r²SCAN+rVV10 run on Pb21IrV6O28(PO4)7 [R3, #146] finished: volume = 14.2 Å³ per atom
r²SCAN run on Hf2InB2 [P-6m2, #187] finished: volume = 14.7 Å³ per atom
r²SCAN run on Ag4ZrSnS6 [P3] finished: volume = 21.6 Å³ per atom
r²SCAN run on NaMgBi [P-62m, #189] finished: volume = 27.6 Å³ per atom
r²SCAN+U+rVV10 run on NiVTcO7 [P-3, #147] finished: volume = 12.1 Å³ per atom
HSE06+D3 run on TlAl7P8S32 [P2, #3] finished: volume = 21.4 Å³ per atom
r²SCAN run on LaTiTaO6 [P312, #149] finished: volume = 13.5 Å³ per atom
r²SCAN run on CoFe3N4 [P-43m, #215] finished: volume = 10.6 Å³ per atom
r²SCAN run on ScTc2 [Fd-3m, #227] finished: volume = 16.8 Å³ per atom
PBEsol run on LaTa2Ru3 [P4/mmm, #123] finished: volume = 17.5 Å³ per atom
r²SCAN run on Ba4O3(O2) [R-3m, #166] finished: volume = 21.0 Å³ per atom
r²SCAN+rVV10 run on Hf2O3Te [P21/c] finished: volume = 15.6 Å³ per atom
r²SCAN run on Ti8CN7 [Fm-3m, #225] finished: volume = 9.6 Å³ per atom
r²SCAN run on Ni4AsTe7 [P3m1, #156] finished: volume = 23.0 Å³ per atom
r²SCAN run on Nb6AgBi [Pm-3, #200] finished: volume = 18.6 Å³ per atom
r²SCAN run on Zr2Au2N [P-3m1, #164] finished: volume = 17.0 Å³ per atom